HSE06-D3(BJ)//r²SCAN+rVV10 predicts that the etch step (*O)3Si(OH) + HF(g) + H2O(g) → (*O)2SiF(OH) + *OH + H2O(g) (HF breaking the Si-O back bond, with H2O as the proton's relay) on amorphous SiO<sub>2</sub> surface with 1.4 free OH/nm² (initial d(Si-O) = 1.62, 1.63, 1.65, 1.66 Å at the reacting Si, 1.66 Å bond broken, cell area 1.45 nm²) (remark: r2SCAN+rVV10 missed its lab check on barriers; one patch of a glass that a learned potential made; one site of one small amorphous model; the surface is metastable, as it has a lower form) has an energy barrier from the adsorbed reactants to the transition state of 0.72 eV.

rev-vdW-DF2//r²SCAN+rVV10 predicts that the etch step (*Ge)GeH2(OH) + HCl(g) → *GeH + GeH2Cl(OH)(g) (HCl breaking the last Ge-Ge back bond) on Ge(111), with one H on each top Ge atom (1.25 nm² cell) (remark: r2SCAN+rVV10 missed its lab check on barriers) has an energy barrier from the adsorbed reactants to the transition state of 1.48 eV, a TS energy relative to isolated reactants of 1.08 eV and a reverse barrier height measured from the adsorbed product state of 1.46 eV.